Computed values

reaction Ru(tmm)(CO)2* → Ru(tmm)(CO)* + CO* on Al/Ru-terminated RuAl(110), tmm: trimethylenemethane by rev-vdW-DF2 -> transition-state Ru–C bond length for the bond being broken 2.42 Å, magnitude of the TS imaginary frequency with the slab atoms held fixed 220 cm-1, net Bader charge of the adsorbate at the transition state -2.28 e, zero-point energy correction to the forward activation energy -0.01 eV
V-doped ZnO (P63mc, 6.25% of Zn sites substituted, 2.6×10²¹ cm⁻³), periodically repeated neutral dopants, lattice constants fixed at the undoped r2SCAN values, no SOC by LAK on r2SCAN geometries (remark: the same calculation in HSE06 missed its lab check; the Fermi level is uncertain) -> εF − εv 3.117 eV, absorption-edge blueshift 1.869 eV
a-InGaZnO₄ (cooling rate 3 K/ps), O atom (bonded to 1 In and 3 Zn; 3.78 Å from the defect) at an O vacancy (charge 0; the missing O was bonded to 2 In and 2 Zn; nearest metals In at 1.9 Å, In at 1.9 Å, Zn at 2.2 Å, Zn at 2.3 Å and Ga at 3.4 Å) by DFT (r2SCAN) (remark: such values missed their lab check; a learned potential made the glass) -> ¹⁷O quadrupolar coupling constant C_Q -3.03 MHz, asymmetry parameter of the nuclear quadrupole interaction 0.62
free-standing (001) slab of tetragonal (P42/nmc) Hf₀.₅Zr₀.₅O₂ with 6 cation layers, 2 O replaced (2 F for each) per 26 Å² surface cell per side, layer-by-layer Hf/Zr ordering, indices of the 3.6 × 3.6 × 5.2 Å bulk cell by r2SCAN on r2SCAN+rVV10 geometries (remark: not checked against measurements; it may have no barrier to the lower form; only metastable) -> E_surf (mean of both faces, relative to the crystal and free HF and H2O at 0 K) -1.02 J/m2, formation energy relative to bulk monoclinic P21/c and gas-phase HF and H₂O at 0 K -157.2 meV per cation
gas-phase dissociation AsMe2(NEt2) → AsMe2 + NEt2 by CCSD(T)//ωB97X-D3(BJ) (remark: not checked against measurements) -> D_0 2.46 eV
α-quartz GeO₂ [P3₁21, #152], N-N pair (NO–NO), lowest-energy configuration for each charge state by DFT (r2SCAN) (remark: not checked against measurements) -> relaxation volume in charge state 0 -17.1 Å3, formation energy sensitivity to equibiaxial tensile strain in the (001) plane for the defect with charge 0, ∂E_form/∂ε 91 meV/%, strain derivative of the defect formation energy for uniaxial stress along [100] (tensile strain positive), charge state 0, minimum over defect orientations -27 meV/%, rate of change of the formation energy with uniaxial-stress tensile strain along [100], q = 0, highest value over orientations 97 meV/%
zincblende GaP [F-43m, #216], Si-vacancy pair (SiGa–VGa), charge +1, spin 3/2, about Cs symmetry, nucleus: P with 3 Ga at 2.34 to 2.37 Å, 3.92 Å from the atom with the most spin, mean of 2 alike by r2SCAN on HSE06 geometries (remark: the ground state is unsure; the isotropic part lacks core polarization) -> isotropic hfcc a(³¹P) 154 MHz, b(³¹P) (A∥ = a + 2b) 62.2 MHz
gas-phase reaction Ga(C5Me5) → Ga + C5Me5 by a collision-limit estimate on ωB97M(2)//PBE0-D3(BJ) (remark: not checked against measurements) -> common logarithm of an upper bound on the high-pressure-limit rate constant in s⁻¹ at 200 °C -20.4, common logarithm of an upper bound on the high-pressure-limit rate constant in s⁻¹ at 300 °C -13.9, common logarithm of an upper bound on the high-pressure-limit rate constant in s⁻¹ at 400 °C -9.3
AlN(10-10), with one F on each top Al and one H on each top N, Cl atom (bonded to Al of the surface; accepting an H bond from N) of reacted SiH2Cl2 (split into ClFH2Si (with F from the slab, with no bond to the surface) and Cl (on Al)), coverage 1.08 per nm² by HSE06 ΔSCF on r2SCAN+rVV10 geometries (remark: its lab check passed, but had no case like this; other products may be lower) -> Cl 2p3/2 binding energy (referenced to the vacuum level of the adsorbate-free surface, calibrated to one measured line) 205.25 eV
unsupported (100) nanosheet comprising 6 cationic layers of orthorhombic Pca21-ZrO₂, polar axis: c, supercell: 1×2 (51 Å²), surfaces: bare, defects per supercell: 1 Ba_Zr + 1 V_O, dopant position: second cation layer by r2SCAN+rVV10 (remark: not checked against measurements; includes a lasting rearrangement of the host) -> average effective coordination number (ECN) of barium atoms 6.9, average nearest-neighbor bond length of Ba 2.620 Å, ⟨q_Bader⟩ of Ba 1.55 e, distance from the O vacancy to the nearest Ba atom 1.51 Å, bond-vector change averaged over bonds far from the dopants 0.03 Å
hydroxylated wurtzite ZnO(0001), with 5.6 bridging OH per nm², surface Zn atom (bonded to 4 O, and to O of the adsorbate; 1.1 Å below the adsorbate-free surface's top heavy atom; one of 2 alike) beside the adsorbed product of the step OH* + MeOH → OMe* + H2O, coverage 0.92 per nm² by HSE06 ΔSCF on r2SCAN+rVV10 geometries (remark: the slab has an unscreened polarization field; the slab's own field lowers the top's lines by roughly 0.2 eV against the substrate's; its calibration, in a metal, may not carry over; the product may have lower forms) -> Zn 2p3/2 binding energy (referenced to the vacuum level of the adsorbate-free surface, calibrated to one measured line) 1024.57 eV
a 3-atom Mg cluster on bare InP(110), lowest form found, unreacted with the surface by r2SCAN+rVV10 (remark: this method missed its lab check; may include a change of the surface itself; the flat form isn't level) -> energy per atom relative to the bulk metal 0.01 eV, average energy per atom needed to remove all atoms of the cluster from the surface to vacuum as free atoms 1.81 eV
CpIr(COD)/CH₃CH₂I/H₂ thermal ALD process for Ir on Ir(111), doses: 10 Pa for 2 s then 100 Pa for 10 s then 100 Pa for 10 s, with 5 s purges, cod: 1,5-cyclooctadiene by a mean-field microkinetic model on rev-vdW-DF2 (worse than guessing on published processes) (remark: this model missed its lab check; the model has no sink for the precursor's carbon, so any that stays limits growth; no growth of Ir; that may be false, as this functional puts deposition too far uphill) -> net per-cycle Ir growth at 200 °C 0.00 atoms/nm²
initially clean NiSi(010) (Pnma setting, b the shortest axis) after adsorption of 10.6 N/nm², removal of one surface atom as Ni(g), periodic surface cell, 1.13 nm² in area by rev-vdW-DF2//r2SCAN+rVV10 (remark: not checked against measurements; a rebuilt layer, which a real surface needn't reach; an upper bound; the starting surface has a lower form) -> removal energy at the easiest site found, with any ligands taken from the surface 5.37 eV
4H-SiC [P6₃mc, #186], Ge incorporated on the C sublattice (GeC), polytype 4H, h site of the C sublattice, defect charge +1, spin moment 1 μB by r2SCAN + T-matrix (remark: not checked against measurements; the defect's scattering is probably a little low; a charged defect's resonance can depend on the cell's size; leaves out scattering by the defect's spin or reorientation; rough, as its electronic state depends on the k-points) -> ν_res, lowest resonant scattering frequency of phonons, sharp or broad, from phase shifts 4.9 THz
MgO [Fm-3m], N on O's site next to Ti on Mg's site, charge +2, spin 1/2, about C2v symmetry, nucleus: O with 6 Mg at 2.05 to 2.11 Å, 3.05 Å from the atom with the most spin, mean of 4 alike by r2SCAN on HSE06 geometries (remark: in a test radical the isotropic part was over 25% off the all-electron value) -> ¹⁷O Fermi contact term -0.50 MHz, anisotropic ¹⁷O hyperfine coupling constant b (A∥ = a + 2b) -1.69 MHz
aqueous cleavage of the Si-Si bond of SiF3-SiH2PH2 (a cluster model of phosphorus-doped silicon) by HF, plus 3 explicit H2O, etchant conc. 1 M, proceeding associatively by LC-ωPBE-D3(BJ)/SMD//B3LYP-D4 (remark: this method missed its lab check) -> Δ‡G at 25 °C (greatest increase from the reactants or any preceding local minimum) 120.1 kJ mol⁻¹, log10 of the per-bond transition state theory rate in s⁻¹ at 25 °C in 1 M etchant -8.3
bare (001) facet of the β polymorph of Mo₂N, ordered monolayer of the carboxylic acid C13H26O2 (R-COOH → RCOO* + ½ H2, R = dodecyl), 5.54 × 10¹⁴ molecules/cm², 1 per cell by BEEF-vdW on rev-vdW-DF2 geometries (remark: not checked against measurements; r2SCAN+rVV10's magnetism here may be an artefact) -> work function of the bare surface 4.06 eV
dissociation of adsorbed Ta(CH₃)(NH₃)Cl₂ to adsorbed Ta(NH₃)Cl₂ and CH₃ on N-terminated ε-TaN(10-11) by harmonic transition-state theory on optB88-vdW//rev-vdW-DF2 (remark: the same calculation in rev-vdW-DF2 missed its lab check on barriers) -> 200 °C forward rate constant, log10(k/s⁻¹) 7.7, 300 °C forward rate constant, log10(k/s⁻¹) 8.7, 400 °C forward rate constant, log10(k/s⁻¹) 9.5
ordered In₀.₂₅Al₀.₇₅P [P-43m, #215], Cu incorporated on the In sublattice (CuIn), alloy with ordered site occupancies by hybrid DFT (HSE06) (remark: this method missed its lab check on levels) -> ZPL (h⁺ capture at q = -2) 1.21 eV, relaxation energy for hole capture in charge state -2 0.20 eV, mean energy of the phonons coupled to hole capture by a centre of charge -2 35 meV, HR factor S, lower limit (h⁺ capture, charge state -2) 5.7, classical activation energy for non-radiative capture of a hole by the defect with charge -2 1.29 eV, photoluminescence peak energy for radiative recombination of a valence-band hole with the defect in charge state -2 1.02 eV
6-layer stack of BN in Ab Bc Ab Ca Ab Bc stacking, stacking written from the bottom layer up, anion sites capitalized by r2SCAN+rVV10 (remark: not checked against measurements) -> layer-resolved VBM weight (layer 6, numbered bottom to top) 0.00 %, EC(M) − E_vac,top -1.111 eV, CBM weight on layer 1 from the bottom 5 %, CBM weight on layer 2 from the bottom 34 %, CBM weight on layer 3 from the bottom 23 %, CBM weight on layer 4 from the bottom 18 %
nucleophilic cleavage by F⁻ of the Si–N bond in the SiF₃-N(SiH₃)₂ cluster model of Si3N4 in aqueous media, 1 extra explicit H2O, etchant concentration 1 mol/L, stepwise via adduct by PBE0-D3(BJ)/SMD//B3LYP-D4 (remark: this method missed its lab check; in ωB97M-V/SMD it lies below a neighboring minimum, so is no barrier from that side; with so few waters the separated reactants lie too high, so the etchant seems too reactive) -> free energy of the Si–F bond-forming transition state TS1 relative to the isolated reactants at 25 °C 33.9 kJ mol⁻¹
Zn at the Σ13 (510)[001] symmetric tilt grain boundary in fcc Cu, Cu substitutional site, 1.2 Å off the boundary plane, 1 solute/0.98 nm² by DFT (r2SCAN) (remark: this method missed its lab check) -> energy of the segregated solute minus that of the solute on a substitutional site in bulk Cu -0.08 eV
α-cristobalite SiO2(101) with 4.9 single silanols per nm², band of the symmetric Hf-Cl stretch of Cl bonded to Hf (one mode per cell) at the reacting site after the step Zn-O-H* + HfCl4 → Zn-O-HfCl3* + HCl (earlier: ZnMe2 binds at O-H and loses Me as CH4, then H2O replaces the grafted group's Me with OH, releasing CH4), 1.6 nm² cell by r2SCAN+rVV10 (remark: the product may have lower forms) -> average length of the stretching bonds 2.341 Å, Cartesian IFC between the bonded atoms in the bond direction 14.1 eV/Å²